{"formula": "Zr2Si", "sg": "I4/mcm", "case": "0.2 at.% excess Zr", "xc": "PBEsol + dilute-defect thermodynamics", "remark": "the same calculation in r2SCAN missed its lab check on diffusion in compounds; a lower path may exist", "effective activation energy at 300 °C of diffusion by the Si antisite-vacancy pair, formation plus migration (along c) [eV]": 11.30}